Within PBE+D3(BJ), trigonal W3VS7Se in P3m1 (+1% biaxial strain in the (0001) plane) is found to have a calculated band gap of 0.0 eV.
Within rev-vdW-DF2, monoclinic Hf2ZrTi2N5 in Cm (+2.4% biaxial strain in the (010) plane) is found to have a calculated band gap of 0.0 eV.
tetragonal TmAg2B2C in I4/mmm (on the lattice of TmNi2B2C) was studied in PBE, where its calculated band gap equals 0.0 eV.
Within PBEsol, sinoite (disilicon dinitride oxide) (-4.5% biaxial strain in the (001) plane, other dimensions held) is found to have a calculated band gap of 5.4 eV.
Within HSE06@PBE, orthorhombic ZrGeO4 (zirconium orthogermanate) in Cmmm (+3% uniaxial strain along [100]) is found to have a calculated band gap of 3.1 eV.
A sheet of BiSb3Se4Te2 (-1.6% biaxial strain in its plane) was studied in HSE06@PBE, where its calculated band gap equals 1.4 eV.
TaNbP2 in Pc (-0.75% biaxial strain in the (001) plane) was studied in LDA, where its calculated band gap equals 0.0 eV.
trigonal ScAlBN3 in P3m1 was studied in HSEsol, where its calculated band gap equals 3.7 eV.
trigonal InAl5P6 in P3m1 was studied in r2SCAN, where its calculated band gap equals 1.4 eV.
In the lab, CsGeI3 (phase not stated) shows a band gap of 1.6 eV (approximate value). cubic cesium triiodogermanate in Pm-3m was studied in HSE06@PBE (remark: doubtful: differences from other cells or methods may come from unequal k-meshes, smearings or other settings), where its calculated band gap equals 1.1 eV.
Within PBEsol, trigonal In2AuCl3 in P-3m1 (at 3 GPa) is found to have a calculated band gap of 0.7 eV.
Within AM05, cubic perovskite SrNbO3 in Pm-3m (-2.4% biaxial strain in the (001) plane) is found to have a calculated band gap of 0.0 eV.